DFT results

## Co1 Hf1 Zn1 (Cmcm), (130) facet
DFT (r2SCAN) results
ΔE_H* (r2SCAN): -0.96 eV
ΔE_ads(OH) at the r²SCAN level: -1.883 eV
atomic hydrogen adsorption energy minus OH adsorption energy from the r²SCAN meta-GGA: 0.92 eV

## Al7 Fe5 Y1 (Imm2), (001) facet
DFT (r2SCAN) results
ΔE_H* (r2SCAN): -0.796 eV
ΔE_ads(CO) at the r²SCAN level: -1.99 eV
atomic hydrogen adsorption energy minus CO adsorption energy from the r²SCAN meta-GGA: 1.19 eV